Simulation summary

Within DFT (PBE), a neutral Si vacancy (site 1 of 3) in Ge4Si3C in P3m1 (32-atom cell) is found to have an average outward breathing displacement of the defect's nearest neighbours of -0.078 Å and a maximum host-atom displacement of 0.378 Å.

Within DFT (PBEsol), a neutral N vacancy defect (site 6 of 6) in ScIn3Al2N6 in P3m1 (36 atoms/cell) is found to have an average outward breathing displacement of the defect's nearest neighbours of -0.094 Å and a maximum host-atom displacement of 0.158 Å.

A neutral Sn vacancy defect in Pb2SnSe3 in P-3m1 (24 atoms/cell) was studied in DFT (PBEsol), where its average outward breathing displacement of the defect's nearest neighbours equals -0.005 Å and its maximum host-atom displacement equals 0.112 Å.

A neutral N vacancy defect (next to 3 Hf and 1 Sn) in Hf3Sn3N8 in R-3m (28 atoms/cell) was studied in DFT (PBEsol), where its average outward breathing displacement of the defect's nearest neighbours equals 0.005 Å and its maximum host-atom displacement equals 0.184 Å.

Within rev-vdW-DF2, a neutral Te vacancy defect (next to 3 Sc) in Sc2Ge2Te5 in P-3m1 (36 atoms/cell) is found to have an average outward breathing displacement of the defect's nearest neighbours of 0.134 Å and a maximum host-atom displacement of 0.134 Å.

Within DFT (PBEsol), a neutral Al-on-Ga antisite (site 2 of 2) in Ga2AlBN4 in Pm (32-atom cell) is found to have an average outward breathing displacement of the defect's nearest neighbours of -0.046 Å and a maximum host-atom displacement of 0.051 Å.

A neutral Zr antisite on the Ge site (4-fold site) in ZrGe5N8 in R-3m (28 atoms/cell) was studied in DFT-LDA, where its average outward breathing displacement of the defect's nearest neighbours equals 0.124 Å and its maximum host-atom displacement equals 0.188 Å.

A neutral Ge antisite on the Te site in rhombohedral GeTe (32-atom simulation cell, +1.6% equibiaxial strain parallel to (0001)) was studied in DFT (PBEsol), where its average outward breathing displacement of the defect's nearest neighbours equals -0.212 Å and its maximum host-atom displacement equals 0.292 Å.

A neutral Zn vacancy defect (site 2 of 4) in Zn4S3Se in P3m1 (32 atoms/cell) was studied in DFT (PBE), where its average outward breathing displacement of the defect's nearest neighbours equals -0.068 Å and its maximum host-atom displacement equals 0.213 Å.

A neutral Nb vacancy defect in YNbSe4 in P-6m2 (24 atoms/cell) was studied in PBE+D3(BJ), where its average outward breathing displacement of the defect's nearest neighbours equals 0.093 Å and its maximum host-atom displacement equals 0.108 Å.

Within DFT (PBEsol), a neutral V-on-Co antisite in VCoSi in I-4m2 (under -1% of biaxial strain in the (001) plane (on the ordered crystal's own axes), 24-atom cell) is found to have an average outward breathing displacement of the defect's nearest neighbours of 0.044 Å and a maximum host-atom displacement of 0.079 Å.

Within rVV10, a neutral Ge antisite on the Bi site (site 1 of 2) in GeBi2Sb2Te7 in P3m1 (36 atoms/cell) is found to have an average outward breathing displacement of the defect's nearest neighbours of -0.096 Å and a maximum host-atom displacement of 0.145 Å.